DFT results

[r2SCAN] WMoSTe3 in P3m1, neutral S vacancy, 24-atom cell (remark: doubtful): net spin magnetisation per cell = 0.125 μ_B, highest spin moment of any atom = 0.045 μ_B